- YInS3 (space group No. 11): r2SCAN+rVV10 (remark: without LO-TO splitting) top zone-centre optical mode 379 cm⁻¹
- BaSmCuS3 (space group Cmcm), electrons: r2SCAN+SOC Seebeck coefficient at 300 K and a carrier concentration of 1e+18 cm⁻³ -440 μV K⁻¹, Seebeck coefficient at 300 K and a carrier concentration of 1e+19 cm⁻³ -246 μV K⁻¹, Seebeck coefficient at 300 K and a carrier concentration of 1e+20 cm⁻³ -88 μV K⁻¹
- BaNi4O8 (space group No. 166), 3d5/2 core orbital of barium: r2SCAN+U binding energy below the valence band edge 777.92 eV
- ordered MgSe0.5S0.5 (space group No. 156): r2SCAN meta-GGA (remark: signs depend on the cell's orientation) piezoelectric coefficient d15 9.7 pC/N, piezoelectric coefficient d22 -1.4 pC/N, piezoelectric coefficient d31 5.1 pC/N, piezoelectric coefficient d33 -11.4 pC/N
- Ga4SiO8 (space group No. 12), at 600 K: r2SCAN meta-GGA median speed of heat-carrying phonons along the lowest-κ direction 2.8 km/s, median lifetime of the phonons responsible for heat conduction along the hardest heat-flow direction 5.3 ps
- Cu2HgSiSeS3 (space group No. 8): r2SCAN meta-GGA Δa/a (%) per 1% ΔV/V 0.28, percent change in lattice parameter b per 1% change in volume 0.33, Δc/c_0 in percent at a ΔV/V_0 of 1% 0.34
- LiBaBi (space group No. 194), at 600 K: r2SCAN+rVV10 lattice thermal conductivity κ_L in the a direction 1.4 W m⁻¹ K⁻¹, lattice thermal conductivity κ_l in the b direction 1.4 W m⁻¹ K⁻¹, lattice thermal conductivity along the c axis 1.1 W m⁻¹ K⁻¹
- Ba3AlS4Cl (space group No. 62), at 300 K: r2SCAN+rVV10 third- to second-order force ratio F_3/F_2 in percent at classical thermal displacements 19, percent 4-phonon contribution to τ⁻¹ of heat-carrying phonons 9, coherences' conductivity κ_C as a percentage of total lattice thermal conductivity 22
- Ti2NiRuSb2 (space group I-42d): r2SCAN+SOC (remark: The undoped crystal's own electrons and holes change the coefficient by 10 μV/K or more up to 10¹⁹ per cm³ at 600 K and up to 10²⁰ at 900 K, and the second set's often at heavier doping and lower temperature too. Those values, of which some even have their sign reversed, hang on the gap, and on giving electrons and holes the same relaxation time. HSE06 gives these bands a gap of 0.75 eV) intrinsic carrier conc. (T = 300 K) 3.8e+15 cm^-3, intrinsic carrier conc. (T = 600 K) 1.4e+18 cm^-3, intrinsic carrier conc. (T = 900 K) 1.5e+19 cm^-3
- andalusite (Al2SiO5): r2SCAN meta-GGA electron Fröhlich coupling constant 1.93, conduction-band polaron binding energy 189 meV, m*_pol (electron) 0.68 m0, hole Fröhlich coupling constant 5.62, mean LO phonon frequency ω_LO 95 meV
- molybdenum sulfide selenide (MoSeS) (space group No. 164): r2SCAN+rVV10 and r2SCAN frequency of the strongest IR mode 352 cm⁻¹, highest infrared intensity among the vibrational modes 41.7 km/mol, total intensity of the IR-active modes 62.6 km/mol, highest longitudinal-optic (LO) polar mode frequency 441 cm⁻¹
- Zn2InTaN4 (space group No. 31): r2SCAN meta-GGA max. EO coefficient r_ij 1.61 pm/V, largest product of the cubed refractive index and the Pockels coefficient 26.0 pm/V, largest n³r divided by the dielectric constant along the field 2.08 pm/V